Q: What does DFT (r2SCAN) give for YAgP (P-6m2)?
A: The density of states within about 0.2 eV of the Fermi energy is 0.494 states/eV per atom, the mean Fermi velocity ⟨vF⟩ is 4.474 10⁵ m/s, the direction-averaged Drude plasma frequency is 3.821 eV, the Drude ħω_p (ab-plane component) is 3.836 eV, the unscreened plasma frequency along c is 3.791 eV and the direction-averaged resistivity scaling figure of merit (ρ0λ) is 16.12 10⁻¹⁶ Ω m².

Task: estimate the HSE12+SOC result for V2PdN (R-3m).
Answer: density of states within about 0.2 eV of the Fermi energy 0.552 states/eV per atom and mean Fermi velocity ⟨vF⟩ 4.941 10⁵ m/s

Task: estimate the HSE12s+SOC result for YZrAl (P4/nmm).
Answer: density of states within about 0.2 eV of the Fermi energy 0.783 states/eV per atom

Q: What does OFR2 give for MoPt2Au (P4/mmm)?
A: The density of states within about 0.2 eV of the Fermi energy is 0.646 states/eV per atom and the mean Fermi velocity ⟨vF⟩ is 4.846 10⁵ m/s.

Task: estimate the DFT (r2SCAN) result for Ba2CuO3 (Immm) (biaxially strained by -1.5% in the (001) plane).
Answer: density of states within about 0.2 eV of the Fermi energy 0.115 states/eV per atom, elastic strain energy 3.868 meV/atom and average in-plane stress (tensile positive) -2.509 GPa

Task: estimate the DFT-PBEsol result for VMo (Pm-3m).
Answer: density of states within about 0.2 eV of the Fermi energy 0.654 states/eV per atom, mean Fermi velocity ⟨vF⟩ 6.901 10⁵ m/s, polycrystalline shear modulus in the Voigt-Reuss-Hill approximation 75.74 GPa, Hill Young's modulus EH 206.0 GPa, second-order elastic constant C11 413.0 GPa and second-order elastic constant C12 160.2 GPa

Task: estimate the SOGGA result for Ru6Ge2Si (P-6).
Answer: density of states within about 0.2 eV of the Fermi energy 0.807 states/eV per atom

Q: What does DFT (r2SCAN) give for Ca3Zn (P-6m2)?
A: The density of states within about 0.2 eV of the Fermi energy is 1.040 states/eV per atom, the direction-averaged Drude plasma frequency is 3.646 eV, the Drude ħω_p (ab-plane component) is 3.140 eV, the unscreened plasma frequency along c is 4.490 eV, the direction-averaged resistivity scaling figure of merit (ρ0λ) is 17.39 10⁻¹⁶ Ω m² and the in-plane ρ0 × λ (⊥ c) is 21.69 10⁻¹⁶ Ω m².

Q: What does PBEsol+SOC give for YHfInGa (F-43m)?
A: The density of states within about 0.2 eV of the Fermi energy is 0.997 states/eV per atom.

Task: estimate the DFT (LDA) result for platinum digermanide (Pnnm).
Answer: density of states within about 0.2 eV of the Fermi energy 0.366 states/eV per atom

Task: estimate the PBEsol+SOC result for Ba2SrRuO6 (I4/m) (biaxially strained by -1.5% in the (001) plane) (remark: not the ground state).
Answer: density of states within about 0.2 eV of the Fermi energy 0.498 states/eV per atom, maximum local spin moment 1.214 μB and magnitude of the largest atomic orbital magnetic moment 0.052 μB

Task: estimate the hybrid DFT (HSE06) result for TiV2CN2 (P3m1) (using the TiW2CN2 cell parameters) (remark: doubtful: the cells may be in different spin or electronic states, so their differences needn't come from the stated change).
Answer: density of states within about 0.2 eV of the Fermi energy 0.089 states/eV per atom